Within DFT-PBE, the (110) facet of chalcopyrite ZnGeP2 (I-42d) (3.9 Å thick) is found to have a surface energy of 0.57 J/m².
A neutral nitrogen vacancy (VN) in NbTaN2 (P-6m2) (36-atom supercell) was studied in DFT-PBEsol (remark: doubtful: the average over energy may be far from the value at the Fermi level itself, and can even change the other way), where its density of states within about 0.4 eV of the Fermi level equals 0.269 states/eV per atom.
Within DFT-PBE, Bi substituting for Se in a sheet of SiSSe (1 in 12) (remark: doubtful: it includes the strain energy of another functional's geometry) is found to have a substitution energy of 2.55 eV.
Within GFN1-xTB (tight binding), B substituting for C in Si5C (Imm2) (11.1% B) is found to have a density of states within about 0.4 eV of the Fermi level of 0.102 states/eV per atom.
A substitutional magnesium impurity at the scandium site (MgSc) (site 3 of 3) in AlSc3YN5 (Cm) (1 of 9 replaced) was studied in DFT (r2SCAN), where its lattice constant a equals 10.55 Å, its lattice constant b equals 3.186 Å, its lattice constant c equals 7.813 Å, its mean distance from the doped site to its 6 nearest neighbours equals 2.299 Å and its change in volume per atom equals -0.405 %.
Within DFT (r2SCAN), a neutral C vacancy (site 8 of 8) in SnSi7C8 (Cm) (32-atom cell, from the pure elements) is found to have a formation energy of 2.88 eV.
MnFeNi (I4mm) was studied in DFT-PBE (remark: not the ground state), where its bulk modulus equals 195 GPa.
Within DFT-PBE, the (110) facet of rock salt TlI (10.1 Å thick) is found to have a mean distance to the nearest neighbour of 3.366 Å, a distance between the film's outermost nuclei of 7.352 Å and a shortest distance between two atoms of 3.354 Å.
Within DFT-PBE, NiFeB2 (Pmc21) (remark: doubtful) is found to have a density of states within about 0.2 eV of the Fermi level of 0.228 states/eV per atom.
Within mBJ, a neutral oxygen vacancy (VO) (next to 4 Mg and 2 Zn) in ZnCdMg2O4 (P4/mmm) (32-atom supercell) is found to have a calculated widest gap near the Fermi level of 2.609 eV and a calculated gap between filled and empty levels of 2.609 eV.
The (001) facet of Pt2Mo-type Ni2Mo (Immm) (15.2 Å thick) was studied in DFT-PBEsol, where its density of states within about 0.2 eV of the Fermi level equals 0.964 states/eV per atom.
Within PET-MAD-S 1.6 (machine-learned potential), the (010) facet of Zn3Hg2S4Se (Imm2) (5.9 Å thick) is found to have a surface energy of 0.42 J/m².
Mg3AsP (Cmme) was studied in PW91, where its calculated band gap equals 0.55 eV.
HgCd2SSe2 (Imm2) was studied in PET-OMAD-S (machine-learned potential), where its volume equals 27.2 Å³ per atom.
W3MoS4Se4 (Pm) was studied in r2SCAN+D3(BJ), where its volume equals 19.2 Å³ per atom.
Within DFT-PBEsol, AlGa3SrBa (P3m1) is found to have a lattice constant a of 4.386 Å and a lattice constant c of 9.794 Å.
Within DFT (r2SCAN), the (001) facet of GaCsS2-mC16 (5.5 Å thick) is found to have an ionization potential of 5.04 eV.
Within DFT (LDA), the (100) surface of MgZn2Te3 (Imm2) (10.9 Å film) (remark: doubtful: it includes the strain energy of another functional's geometry) is found to have a surface energy of 0.41 J/m².
NbCrN (P4/nmm) was studied in DFT (r2SCAN), where its density of states within about 0.4 eV of the Fermi level equals 0.360 states/eV per atom.
A neutral nitrogen vacancy (VN) in Hf4C3N (R-3m) (32-atom cell, chemical potentials of the pure elements) was studied in revPBE+D3(BJ), where its formation energy equals 3.58 eV.
Ta substituting for Zr in ZrCoNiSi2 (I-4m2) (1 in 5) was studied in DFT-PBE, where its density of states within about 0.4 eV of the Fermi level equals 0.653 states/eV per atom, its spin polarisation near the Fermi level equals 2.53 % and its largest spin moment on one atom equals 0.303 μB.
A free-standing 2D crystal of VSe2 was studied in DFT-PBEsol, where its density of states within about 0.4 eV of the Fermi level equals 0.610 states/eV per atom, its spin polarisation near the Fermi level equals 2.81 % and its largest spin moment on one atom equals 0.617 μB.
SnRbCsBr4Cl2 (I-4m2) was studied in SevenNet-0 (machine-learned potential), where its formation energy equals -1.44 eV per atom.
Within DFT-PBE, a thin (100)-oriented layer of Al3N2As (≈10-Å-thick layer with the outermost As substituted by Sb, indices in the ordered crystal's lattice basis) is found to have an ionization potential of 5.13 eV.
The (11-20) surface of NaSnS2 (R-3m) (7.7 Å film) was studied in DFT-PBE (remark: doubtful: it includes the strain energy of another functional's geometry), where its surface energy equals 0.17 J/m².
Re substituting for Mo (site 3 of 3) in WMo3S8 (Pmm2) (1 in 6) was studied in PBE+D3(BJ), where its lattice constant a equals 3.146 Å, its lattice constant b equals 12.03 Å, its lattice constant c equals 5.450 Å, its mean distance from the doped site to its 6 nearest neighbours equals 2.389 Å and its change in volume per atom equals -0.655 %.
Within PBE+D3(BJ), the (11-20) facet of Al2NP (R3m) (5.2 Å thick) is found to have an ionization potential of 5.31 eV.
A sheet of WSSe (R3m) (1 layer) was studied in SCAN (remark: doubtful), where its electron affinity equals 3.37 eV.
Ga2In3As5 (Cm) was studied in DFT-PBE, where its shortest distance between two atoms equals 2.493 Å.
Within SCAN, PbCa (P4/mmm) is found to have a density of states within about 0.4 eV of the Fermi level of 0.462 states/eV per atom.
Within DFT-PBE, Sr2SeS (P4/mmm) is found to have a static dielectric constant of 12.6.
Within DFT-PBEsol, Ga2ZrSc (Pmmm) is found to have a formation energy of -0.59 eV per atom.